formula, system, functional, remark, "FS segregation energy with the solute staying at the site exposed by cleavage, substitutional site in bulk Al as zero (negative = bound) [eV]"
Cd at the Σ7 (321)[-111] symmetric tilt grain boundary in fcc Al, one solute atom per 1.19 nm², DFT (r2SCAN), not checked against measurements, -0.61